First-principles data

We ran DFT (r2SCAN) on ZnAu2SiS4 (space group I-42m) and found that its formation enthalpy is -0.41 eV per atom. We ran DFT (PBE) on Sn2Ir2Ni (space group I41/amd) and found that its formation enthalpy is 0.08 eV per atom. When NbTa6C7 (space group Immm) is calculated with DFT (r2SCAN), the formation enthalpy is -0.74 eV per atom. When anhydrous lithium hydroxide (LiOH) (space group Cmcm) is calculated with PBE+D3, the formation enthalpy is -1.53 eV per atom. When LiOH (tetragonal, P4/nmm) is measured, the formation enthalpy is -484.9 kJ/mol, or -1.675 eV/atom (298 K). We ran PET-OMat-S (machine-learned potential) on Al5Pt3Co2 (space group Cmmm) and found that its formation enthalpy is -0.78 eV per atom. When CdGeNBi (space group P3m1) is calculated with DFT (PBE), the formation enthalpy is 0.37 eV per atom. We ran DFT (LDA) on Al8CuRu6Pt (space group Pmmm) and found that its formation enthalpy is -0.69 eV per atom. We ran DFT (PBE) on FeCo (space group Cmmm) and found that its formation enthalpy is 0.02 eV per atom.